First-principles data

Within rev-vdW-DF2//r2SCAN+rVV10, the reaction Si-O-H* + SiH(NMe2)3 → Si-O-SiH(NMe2)2* + HNMe2 (next cycle's ligand exchange; following O-H* + SiCl4 → O-SiCl3* + HCl and then O-SiCl3* + H2O → O-SiCl2(OH)* + HCl and then O-SiCl2(OH)* + H2O → O-SiCl(OH)2* + HCl and then O-SiCl(OH)2* + H2O → O-Si(OH)3* + HCl; the grafted Si is bonded to one O of the surface) on SiO$_2$(101) (α-cristobalite, 4.9 single silanols/nm²) (1.63 nm² supercell) (remark: not checked against measurements) is found to have an adsorption energy before reaction (negative if bound) of -1.10 eV, a reaction energy (from the separated reactants to the separated products) of -0.90 eV, a reaction energy (from the separated reactants to the separated products, at the best site found) of -1.11 eV, a reaction energy (from the separated reactants to the adsorbed products, before desorption) of -1.16 eV and a desorption energy of the gaseous product of 0.27 eV.